Computed values

At the r²SCAN+rVV10 level, Al1 Ga1 Ni1 Pt2 Ti1 (Amm2, no. 38) (remark: doubtful: it includes the strain energy of another functional's geometry) shows an energy measured from that of the Pmm2 ordering with an unlike-pair fraction of 0% of 3.952 meV atom⁻¹.
According to r2SCAN, Nb2 Re1 S8 W1 (Amm2, no. 38) (remark: doubtful: it includes the strain energy of another functional's geometry) has an energy measured from that of the Pmm2 ordering with an unlike-pair fraction of 0% of -63.49 meV atom⁻¹.